First-principles data

Task: estimate the r2SCAN+U result for orthorhombic Al2Cu2O5 (space group Pna21).
Answer: B_0 202 GPa

Q: What does r2SCAN give for Ti12O23(O2) (space group C2/m)?
A: The ΔH_f is -3.20 eV per atom.

Q: What does a learned potential (on structures that it relaxed and DFT didn't) give for cubic ZnLi2F4 (space group Fd-3m) (ion: Li, by: vacancy, directions: 3)?
A: The Li vacancy migration barrier for 3D diffusion (machine-learning potential) is 0.44 eV.

Q: What does r2SCAN give for monoclinic Al6ZnOs4Si (space group C2)?
A: The magnetic moment per atom is 0.00 μ_B/atom.